crystal	symmetry	method	theoretical band gap [eV]
Tl2CaSe2	Ibam	rev-vdW-DF2	1.16
NaLiAc2O2Te2	Pccm	HSE	3.19
Li2BiTaO6	R3	HSE	3.11
Cr2Ge3O12	I-4	HSE	4.29
Bi12RhTa2ReO28	P1	HSE	1.95
Nb3Sb4Te3	Im-3m	r2SCAN+rVV10	0.00
HfZr3O8	P-1	DD-r2SCANH with spin-orbit coupling	6.05
Y6N7	Cm	r²SCAN	0.00